Computed values

[r2SCAN meta-GGA] Ti7Nb2N9 in No. 225: B0 = 303 GPa
[r2SCAN meta-GGA] Zr6CoAl2 in No. 189: B0 = 109 GPa